At the PET-OMat-S (machine-learned potential) level, Li4Ga4Al2SnGe (Cm, No. 8) shows a ΔEf of -0.2 eV/atom. According to SevenNet-l3i5 (machine-learned potential), rock-salt SrO (Fm-3m) has a ΔEf of -2.7 eV/atom. Experiment gives it a formation enthalpy of -592 kJ/mol (NaCl type, 298 K).